First-principles data

compound & space group & system & functional & volume per atom [Å³ per atom] \\
\hline
Al$_{3}$P$_{2}$As & P3m1, #156 & biaxially strained by +0.75% in the (0001) plane & r2SCAN & 21.5 \\